GFN1-xTB (tight binding) run on Mo3WSe12 [P4] finished: atomic volume = 26.5 Å³/atom
DFT-r2SCAN run on SnSi₂Ge₅ [No. 111] finished: atomic volume = 23.4 Å³/atom
DFT-PBEsol run on ZnCdIn₄O₈ [No. 216] finished: atomic volume = 13.4 Å³/atom
DFT-PBEsol run on LiNiOS [No. 160] finished: atomic volume = 11.0 Å³/atom